Calculated properties

SnAs<sub>2</sub>Se<sub>4</sub>, sheet by HSE06 hybrid DFT (remark: doubtful: the step to a band edge, which was taken from another method's bands, may not hold here) -> conduction band minimum below the vacuum level 5.08 eV
PbSi<sub>3</sub>C<sub>2</sub>Ge<sub>2</sub> [#6], +1% uniaxial strain parallel to [001] by SevenNet-0 (machine-learned potential) -> average volume per atom 17.1 Å³ per atom
ZnHgSeTe [#156] by B3LYP -> calculated bandgap 0.82 eV
RuCoNi<sub>2</sub>B<sub>4</sub> [#6] by SevenNet-l3i5 (machine-learned potential) -> isotropic shear modulus μ (Hill approximation) 69.00 GPa, polycrystalline Young's modulus (Hill) 191.1 GPa, Voigt-Reuss-Hill Poisson ratio ν<sub>VRH</sub> 0.385, longitudinal sound velocity v<sub>l</sub> (polycrystalline) 6.889 km/s, polycrystalline shear wave velocity 2.982 km/s, θ<sub>D</sub> from elastic constants 490.0 K
Pd<sub>6</sub>Si<sub>2</sub>Ge [#143] by revTPSS (remark: doubtful: it includes the strain energy of another functional's geometry) -> relative energy E<sub>rel</sub> (reference: P-6 ordering) 18.73 meV atom⁻¹
K<sub>3</sub>Ag<sub>3</sub>Bi<sub>2</sub> [#187] by HSE06 hybrid DFT -> calculated bandgap 0.00 eV
MgSc<sub>2</sub>HfO<sub>6</sub> [#44] by SevenNet-l3i5+D3(BJ) (machine-learned potential) (remark: without LO-TO splitting) -> highest-frequency Γ mode without LO–TO splitting 686 cm⁻¹
Ga<sub>5</sub>AlP<sub>6</sub> [#21] by r2SCAN meta-GGA -> lattice parameter a 5.457 Å, cell parameter along the b axis 16.37 Å, unit-cell parameter c 5.457 Å, theoretical density 3.826 g/cm³, average nearest-neighbor distance 2.362 Å, minimum first-shell distance around Ga 2.361 Å
K2Te [Fm-3m] by DFT (PBEsol) -> average electron effective mass 0.29 m₀
Na<sub>2</sub>PdC<sub>2</sub> [#164], under 10 GPa pressure by BLYP -> directionally averaged hole effective mass (harmonic mean) 1.771 m₀
Ga<sub>4</sub>TeSe<sub>2</sub>S [#156] by HSE06 hybrid DFT -> calculated bandgap 1.35 eV
CoPd<sub>2</sub>Au<sub>2</sub>Cu [#6] by PET-OMat-S (machine-learned potential) -> average volume per atom 15.1 Å³ per atom
Sc<sub>3</sub>LaC [#221] by rSCAN -> E<sub>form</sub> -0.11 eV atom⁻¹
GeZnO<sub>2</sub> [#51] by rVV10 -> E<sub>form</sub> -1.14 eV atom⁻¹
Al8P3As5 [P2], on the lattice of Ga8P3As5 by DFT (PBEsol) -> directionally averaged hole effective mass (harmonic mean) 0.281 m₀
Pt<sub>3</sub>In<sub>5</sub>Al [#156], -1.5% uniaxial strain parallel to [0001] by DFT (PBEsol) -> lattice parameter a 4.440 Å, unit-cell parameter c 10.96 Å, theoretical density 10.52 g/cm³, average nearest-neighbor distance 2.686 Å, minimum first-shell distance around Al 2.604 Å, first-shell Al bond distance (max.) 2.697 Å
Ta2MoHg [Fm-3m], at 12 GPa by r2SCAN meta-GGA -> lowest ω<sub>opt</sub>(Γ) (< 0 if imaginary) 134.1 cm⁻¹
Ga<sub>2</sub>AlPAs<sub>2</sub> [#119], -0.75% uniaxial strain parallel to [100] by PET-OMAD-S+D3(BJ) (machine-learned potential) -> average volume per atom 21.2 Å³ per atom
RbCd<sub>4</sub>As<sub>3</sub> [#166], +2% biaxial strain parallel to (0001) by PET-OMat-S (machine-learned potential) -> strain energy 5.268 meV atom⁻¹, mean in-plane stress (negative in compression) 1.449 GPa
YGaO<sub>3</sub> [#167] by SevenNet-l3i5 (machine-learned potential) -> E<sub>form</sub> -2.63 eV atom⁻¹
Li3CaMnAs3 [R-3] by r2SCAN meta-GGA -> calculated bandgap 0.24 eV
Ce4AuCdCu2 [Pmmm, orthorhombic] by DFT (PBE) -> average volume per atom 22.6 Å³ per atom
Eu<sub>3</sub>GaO [#221], +3% uniaxial strain parallel to [111] by PBE+SOC -> largest local spin magnetic moment μ<sub>spin</sub> 6.697 μB
CdZnO2 [Pmn21], Pm order with 50% unlike pairs by PET-MAD-S 1.6+D3(BJ) (machine-learned potential) -> average volume per atom 13.5 Å³ per atom
wurtzite SiGe [P63mc], -1% uniaxial strain along [1-100] by r2SCAN meta-GGA -> average volume per atom 21.2 Å³ per atom
SnBiInTe4, sheet, +0.75% biaxial strain in its plane by DFT-LDA -> average electron effective mass 0.24 m₀
V<sub>3</sub>B<sub>4</sub> [#71], -1.6% biaxial strain parallel to (001) by DFT-LDA -> DOS within ~0.2 eV of E<sub>F</sub> 0.373 states/eV per atom, strain energy 9.665 meV atom⁻¹, mean in-plane stress (negative in compression) -12.44 GPa
WCrO<sub>6</sub>, sheet, +3% equibiaxial in-plane strain by DFT (PBEsol) (remark: doubtful) -> conduction band minimum below the vacuum level 8.19 eV
ZnO [R-3m] by r²SCAN+D3(BJ) -> theoretical density 6.982 g/cm³, average nearest-neighbor distance 2.131 Å, lattice parameter a 3.015 Å, unit-cell parameter c 7.374 Å, ⟨d⟩ from the Zn site to its 2 NNs 2.131 Å; vs experiment: ZnO (zincite, P63mc): density 5.606 g/cm³
HfSn<sub>3</sub>S<sub>8</sub> [#166] by PET-OMat-S (machine-learned potential) -> E<sub>form</sub> -0.64 eV atom⁻¹
Ti<sub>4</sub>NiAl<sub>11</sub> [#99] by DFT (PBE) -> largest local spin magnetic moment μ<sub>spin</sub> 0.300 μB
C<sub>3</sub>Si<sub>5</sub> [#15] by DFT (PBE) -> average volume per atom 13.0 Å³ per atom